[rev-vdW-DF2] Ni2Si (Pmmn), (010) surface, 3.8 Å film (remark: doubtful: it includes the strain energy of another functional's geometry): surface energy = 2.20 J/m2
[DFT-r2SCAN] (10-11)-oriented hexagonal Yb5Si3 surface (P63/mcm), 9.5 Å thick (remark: doubtful): surface energy = 0.98 J/m2
[DFT-r2SCAN] (010)-oriented orthorhombic CuNi6Fe5 surface (Cmmm), 5.3 Å thick: surface energy = 2.54 J/m2
[DFT-r2SCAN] (010)-oriented monoclinic ordered AlP0.4As0.4Sb0.2 surface (Cm), 8.0 Å thick: surface energy = 0.81 J/m2
[mBEEF] (11-20)-oriented hexagonal ordered Hf0.5Ti0.5N surface (P63/mmc), 7.7 Å thick (remark: doubtful: it includes the strain energy of another functional's geometry): surface energy = 2.55 J/m2
[DFT-PBEsol] (110)-oriented monoclinic ZnLiNaSe2 surface (C2/m), 7.6 Å thick: surface energy = 0.54 J/m2
[DFT-PBEsol] (010)-oriented monoclinic Pd5Pt surface (C2/m), 4.1 Å thick: surface energy = 2.02 J/m2
[DFT-r2SCAN] NbVO5 (P21/m), (010) surface, 3.7 Å film: surface energy = 0.58 J/m2
[HISS] (010)-oriented orthorhombic Hf4O surface (Fdd2), 13.9 Å thick (remark: doubtful: it includes the strain energy of another functional's geometry): surface energy = 2.82 J/m2
[MACE-MPA-0 (machine-learned potential)] (110)-oriented cubic NiMoTiHf surface (F-43m), 8.8 Å thick: surface energy = 1.94 J/m2
[DFT-HSE06] (100)-oriented tetragonal Au3Mg5 surface (I4/mcm), 10.6 Å thick (remark: doubtful: it includes the strain energy of another functional's geometry): surface energy = 1.12 J/m2
[PET-OMat-S (machine-learned potential)] In2PSb (I-42d), (110) surface, 4.4 Å film: surface energy = 0.35 J/m2
[HISS] (10-10)-oriented hexagonal BiSn2Cu3 surface (P63/mmc), 10.9 Å thick (remark: doubtful: it includes the strain energy of another functional's geometry): surface energy = 0.59 J/m2
[DFT-HSE06] (11-20)-oriented trigonal Pt2RhRu3 surface (P3m1), 5.4 Å thick (remark: doubtful: it includes the strain energy of another functional's geometry): surface energy = 2.92 J/m2
[bond-order (force field)] (010)-oriented monoclinic Cd3SeTe2 surface (Cc), 20.2 Å thick: surface energy = 0.63 J/m2
[PET-OMAD-S (machine-learned potential)] Pd4AgSn (C2/m), (100) surface, 4.2 Å film: surface energy = 1.66 J/m2
[EAM (force field)] (10-11)-oriented μ-Ni6Ta7 surface, 12.5 Å thick: surface energy = 2.20 J/m2
[GAM] (100)-oriented tetragonal Ag2Pd5La surface (I4/mmm), 10.4 Å thick (remark: doubtful: it includes the strain energy of another functional's geometry): surface energy = 1.00 J/m2
[TM] (001)-oriented tetragonal CoNbSi surface (P4/nmm), 6.2 Å thick: surface energy = 2.81 J/m2
[rev-vdW-DF2] (10-10)-oriented hexagonal RuSrGe3 surface (P63/mmc), 10.6 Å thick (remark: doubtful: it includes the strain energy of another functional's geometry): surface energy = 1.06 J/m2
[rev-vdW-DF2] (11-20)-oriented hexagonal Hf2CSb surface (P63/mmc), 6.8 Å thick (remark: doubtful: it includes the strain energy of another functional's geometry): surface energy = 1.97 J/m2
[DFT-PBEsol] (11-20)-oriented rhombohedral Sr2AsI surface (R-3m), 13.7 Å thick: surface energy = 0.66 J/m2
[r2SCAN+rVV10] (001)-oriented cubic PdSrSi surface (P213), 9.7 Å thick (remark: doubtful: it includes the strain energy of another functional's geometry): surface energy = 1.29 J/m2
[PET-OMAD-S (machine-learned potential)] Cd3Zn2Se2Te3 (Imm2), (100) surface, 8.7 Å film: surface energy = 0.25 J/m2
[SG4] (010)-oriented orthorhombic Al5Ni2La surface (Immm), 7.0 Å thick (remark: doubtful: it includes the strain energy of another functional's geometry): surface energy = 1.81 J/m2
[DFT (LDA)] (110)-oriented orthorhombic AlGa2Sr surface (Pnma), 9.1 Å thick (remark: doubtful: it includes the strain energy of another functional's geometry): surface energy = 1.00 J/m2
[DFT-PBEsol] (101)-oriented tetragonal Rb2PoCl6 surface (I4/m), 11.9 Å thick: surface energy = 0.05 J/m2
[HSEsol+SOC] LaTaSi3 (P63/mmc), (11-20) surface, 12.4 Å film (remark: doubtful: it includes the strain energy of another functional's geometry): surface energy = 1.90 J/m2
[DFT-r2SCAN] CoNiInSb (P21), (100) surface, 19.4 Å film: surface energy = 0.55 J/m2
[PET-OMat-S (machine-learned potential)] (110)-oriented cubic ZnRu2W surface (Fm-3m), 4.3 Å thick: surface energy = 2.23 J/m2
[DFT-HSE06] (110)-oriented cubic ZnRhSc2 surface (Fm-3m), 4.6 Å thick (remark: doubtful: it includes the strain energy of another functional's geometry): surface energy = 1.29 J/m2
[DFT-PBEsol] (010)-oriented orthorhombic Cu3NiPt surface (Imm2), 7.0 Å thick: surface energy = 2.05 J/m2